First-principles data

[r²SCAN+rVV10] atomic F adsorbed on Pt(111), with a quarter layer of O in fcc hollows (2×2), coverage 0.94 per nm² (remark: the program warned about an electronic state): shortest F(adsorbate)-Pt(surface) bond length = 1.96 Å